Calculated properties

compound, system, method, remark, result
α-cristobalite SiO2(101) with 4.9 single silanols per nm², "band of the rock of CH3 bonded to Si (mixed with the antisymmetric Si-C stretch of CH3 bonded to Si; the 2nd highest in wavenumber of 3 such; 2 modes per cell) at the reacting site after the step O-H* + SiMe3(NMe2) → O-SiMe3* + HNMe2, 1.6 nm² cell", r2SCAN+rVV10, such values missed their lab check in r2SCAN+rVV10; the product may have lower forms, harmonic frequency ω of the band's lowest-frequency mode 764 cm^-1; harmonic vibrational frequency of the band's highest mode 772 cm^-1
bare rhodium (111) substrate, "band of the in-plane vibration of H bonded to three Rh (the higher in wavenumber of 2 such; 2 modes per cell) at the reacting site after the step H2 → H* + H* (H2 dissociates at a bond to H), simulation cell of 1.0 nm²", r2SCAN+rVV10, such values missed their lab check in r2SCAN+rVV10; the product may have lower forms, harmonic frequency ω of the band's lowest-frequency mode 820 cm^-1; harmonic vibrational frequency of the band's highest mode 829 cm^-1
bare ruthenium (0001) substrate, "band of the C-H stretch of CH3 bonded to C (the higher in wavenumber of 2 such; 2 modes per cell) at the reacting site after the step SiH3(NiPr2) → SiH3* + NiPr2*, simulation cell of 1.0 nm²", r2SCAN+rVV10, such values missed their lab check in r2SCAN+rVV10; the product may have lower forms, harmonic frequency ω of the band's lowest-frequency mode 3038 cm^-1; harmonic vibrational frequency of the band's highest mode 3043 cm^-1
hydroxylated alpha-Al2O3 (0001) carrying 15.3 × 10¹⁴ bridging OH/cm², "band of the Hf-O stretch of OH bonded to Hf (mixed with the motion of the slab's own bonds; 3 modes per cell) at the reacting site before the step O-H* + O-Hf(OH)3* → (O)2Hf(OH)2* + H2O (earlier: HfCl4 binds at O-H and loses Cl as HCl, then H2O replaces the grafted group's Cl with OH, releasing HCl (three times)), simulation cell of 1.4 nm²", r2SCAN+rVV10, "such values missed their lab check in r2SCAN+rVV10; less sure, as it couples to atoms that were held", harmonic frequency ω of the band's lowest-frequency mode 563 cm^-1; harmonic vibrational frequency of the band's highest mode 602 cm^-1; harmonic vibrational frequency for an electric field normal to the surface 585 cm^-1; harmonic vibrational wavenumber for polarisation in the surface plane 597 cm^-1